Calculated properties

Li₃PSe₄ in I4̄2m, no. 121 | TPSS (remark: doubtful: it includes the strain energy of another functional's geometry) | enthalpy of formation: -0.80 eV per atom
Sn2FeTaO6 in Fm-3m | r2SCAN (remark: not the ground state; doubtful: it includes the strain energy of another functional's geometry) | enthalpy of formation: -1.86 eV per atom
NbSnPtSe₅S, two-dimensional structure | PET-MAD-S 1.6 (machine-learned potential) | enthalpy of formation: -0.56 eV per atom
Li₃Ag₅ in P3m1, no. 156 | PW91 | enthalpy of formation: -0.09 eV per atom
AuGa₂ in Fm3̄m, no. 225 | PBEsol+D3 (remark: doubtful: it includes the strain energy of another functional's geometry) | enthalpy of formation: -0.26 eV per atom
SnPtS₂Se₂ in P2/m, no. 10, two-dimensional structure, 1 layer thick | LDA (remark: doubtful: it includes the strain energy of another functional's geometry) | enthalpy of formation: -0.41 eV per atom
ZrVP in Pnma, no. 62 | PBEsol | enthalpy of formation: -1.21 eV per atom
TaSiC₂ in P6₃mc, no. 186 | PBE (remark: doubtful: it includes the strain energy of another functional's geometry) | enthalpy of formation: 0.08 eV per atom